Mg3LiCu2 (space group P4/mmm), lattice fixed to that of Mg3LiAg2 | GGA-PBEsol | electronic density of states near the Fermi level (within about 0.2 eV) 0.361 states/eV per atom
Hf3Se4Te2 (space group C2/m), under an applied pressure of 1.5 GPa | vdW-DF-cx | electronic density of states near the Fermi level (within about 0.2 eV) 0.117 states/eV per atom
MgTiAg4 (space group Cmmm) | vdW-DF-cx | electronic density of states near the Fermi level (within about 0.2 eV) 0.491 states/eV per atom
In2Sb2S3Te3 (space group P2/m), [100]–[010] shear strain: +3.6% | r²SCAN+D3(BJ) | electronic density of states near the Fermi level (within about 0.2 eV) 0.218 states/eV per atom | strain energy 3.114 meV per atom | shear stress τ 1.009 GPa
Co3Ni3Pt2 (space group Pmmm) | HSE12s | electronic density of states near the Fermi level (within about 0.2 eV) 0.284 states/eV per atom | DOS spin polarization near E_F -42.95 % | largest local spin magnetic moment μ_spin 2.482 μB
BaSrRh2O6 (space group P3m1), +1.2% (0001) biaxial strain | GGA-PBEsol | electronic density of states near the Fermi level (within about 0.2 eV) 0.577 states/eV per atom | strain energy 1.617 meV per atom | mean in-plane normal stress in the tension-positive convention 1.825 GPa
VMnFeZn (space group F-43m) | r²SCAN (remark: doubtful) | electronic density of states near the Fermi level (within about 0.2 eV) 0.439 states/eV per atom | Fermi-surface average of v_F 4.013 10⁵ m/s | DOS spin polarization near E_F 18.12 % | largest local spin magnetic moment μ_spin 3.408 μB
Rh5Sn3 (space group Cmmm), (001) biaxial strain, ε_∥ = -3.6%, ε_⊥ = 0 | GGA-PBEsol | electronic density of states near the Fermi level (within about 0.2 eV) 0.557 states/eV per atom | strain energy 64.28 meV per atom | mean in-plane normal stress in the tension-positive convention -19.75 GPa
TaNb2Cr2N5 (space group Imm2), under an applied pressure of 5 GPa | r²SCAN+rVV10 | electronic density of states near the Fermi level (within about 0.2 eV) 0.401 states/eV per atom | DOS spin polarization near E_F 1.72 % | largest local spin magnetic moment μ_spin 2.546 μB
Ti2Cu6B (space group Fm-3m) | GGA-PBEsol | electronic density of states near the Fermi level (within about 0.2 eV) 1.136 states/eV per atom
Ba2SnBi2 (space group Ibam), lattice fixed to that of Ba2ZnBi2 | r²SCAN | electronic density of states near the Fermi level (within about 0.2 eV) 0.466 states/eV per atom
1T-NbS2 | LDA | electronic density of states near the Fermi level (within about 0.2 eV) 0.519 states/eV per atom | Fermi-surface average of v_F 5.076 10⁵ m/s | relative total energy (R3m phase taken as zero) 26.62 meV per atom
AuPd2In2 (space group I4mm), on the lattice of AuCu2In2 | r²SCAN | electronic density of states near the Fermi level (within about 0.2 eV) 0.387 states/eV per atom
Fe5CoPd2Ni2 (space group P4/mmm), +2% biaxial strain in the (001) plane | LDA | electronic density of states near the Fermi level (within about 0.2 eV) 0.994 states/eV per atom | DOS spin polarization near E_F -63.47 % | largest local spin magnetic moment μ_spin 2.777 μB
W4Ag (space group I4/m) | r²SCAN+SOC | electronic density of states near the Fermi level (within about 0.2 eV) 0.694 states/eV per atom
ZrMo7 (space group P4/mmm) | r²SCAN-L | electronic density of states near the Fermi level (within about 0.2 eV) 0.535 states/eV per atom
Ta3Cr2 (space group I4/mmm), lattice fixed to that of V3Cr2 | r²SCAN | electronic density of states near the Fermi level (within about 0.2 eV) 0.695 states/eV per atom
Au4BSi (space group C2/m), lattice fixed to that of Pt4BSi | r²SCAN | electronic density of states near the Fermi level (within about 0.2 eV) 0.326 states/eV per atom
RuCu2 (space group P-3m1) | GGA-PBEsol | electronic density of states near the Fermi level (within about 0.2 eV) 0.852 states/eV per atom | Fermi-surface average of v_F 4.302 10⁵ m/s
AlB3NP3 (space group Pm) | r²SCAN | electronic density of states near the Fermi level (within about 0.2 eV) 0.063 states/eV per atom
PtNi4Al5 (space group P4/m), (001) biaxial strain, ε_∥ = -3%, ε_⊥ = 0 | r²SCAN | electronic density of states near the Fermi level (within about 0.2 eV) 0.372 states/eV per atom | mean in-plane normal stress in the tension-positive convention -13.53 GPa
V5C3P2 (space group R-3m) | r²SCAN | electronic density of states near the Fermi level (within about 0.2 eV) 0.578 states/eV per atom
Sc2Mn4SiGeC2 (space group Amm2), [100]–[001] shear strain: +6.75% | r²SCAN | electronic density of states near the Fermi level (within about 0.2 eV) 0.417 states/eV per atom | DOS spin polarization near E_F -12.23 % | largest local spin magnetic moment μ_spin 1.927 μB | strain energy 13.77 meV per atom | shear stress τ 4.971 GPa
SrMnZnSb (space group P4/nmm) | HISS (remark: not the ground state; doubtful: it relaxed to a cell whose proportions differ from the given one's by over 8%) | electronic density of states near the Fermi level (within about 0.2 eV) 0.351 states/eV per atom | DOS spin polarization near E_F -43.19 % | largest local spin magnetic moment μ_spin 4.558 μB